First-principles data

Calculations on a symmetric Σ5 [001] tilt grain boundary on the (210) plane of CsCl-type NiAl containing Mn in place of Ni (5.45 solute atoms per nm²) with r2SCAN + Landauer transport (remark: this method missed its lab check on pure metals' clean boundaries; the solute changed the boundary's structure; what a magnetic solute adds depends strongly on the functional; may not be converged) yield a specific resistance of one spin channel alone (spin up) of 1.59 fΩ m² and a specific resistance of one spin channel alone (spin down) of 2.47 fΩ m².

Calculations on the manganese-containing Σ = 5 (001) twist boundary in face-centred cubic Cu (substituting for Cu, 1.56 solute atoms per nm²) with PBEsol + Landauer transport (remark: the same calculation in r2SCAN missed its lab check on pure metals' clean boundaries; what a magnetic solute adds depends strongly on the functional; may not be converged) yield a specific resistance of one spin channel alone (spin up) of 0.325 fΩ m² and a specific resistance of one spin channel alone (spin down) of 0.562 fΩ m².